Calculations on W2Mo2S5Se3 (Pm) (+1.2% uniaxial strain along [100]) with PBE+D3(BJ) yield a first-shell Mo bond distance (max.) of 2.540 angstrom and an average Poisson strain of -0.211 %.

With r2SCAN, we obtain for Ir1 Mo1 Pt1 W1 (Pmm2) (-1% [001] uniaxial strain) a first-shell Mo bond distance (max.) of 2.784 angstrom and an average Poisson strain of 0.234 %.

Calculations on W3Mo2 (Fmmm) (-2.4% biaxial strain in the (100) plane) with PBEsol yield a first-shell Mo bond distance (max.) of 2.700 angstrom and a lattice strain Δd/d0 of the (100) planes of 1.934 %.

Calculations on Mo3 Te8 Zr1 (Pm) (+2.4% [001] uniaxial strain) with rVV10 yield a first-shell Mo bond distance (max.) of 3.116 angstrom and an average Poisson strain of -0.547 %.

Calculations on Ag1 Al1 Mo3 Nb3 (Pmm2) (-1.2% [010] uniaxial strain) with r2SCAN yield a first-shell Mo bond distance (max.) of 3.174 angstrom and an average Poisson strain of 0.304 %.

Calculations on Mo3CrN4 (P2/m) (+2% biaxial strain in the (001) plane) with PBEsol (remark: doubtful) yield a first-shell Mo bond distance (max.) of 2.201 angstrom and a lattice strain Δd/d0 of the (001) planes of -1.057 %.

Calculations on Mo1 Te4 W1 (Pmma) (-0.5% [001] uniaxial strain) with rVV10 yield a first-shell Mo bond distance (max.) of 2.765 angstrom and an average Poisson strain of 0.106 %.

With PBE+D3(BJ), we obtain for Mo1 S2 Se2 W1 (Pm) (+1.5% (001) biaxial strain) a first-shell Mo bond distance (max.) of 2.533 angstrom and a lattice strain Δd/d0 of the (001) planes of -0.828 %.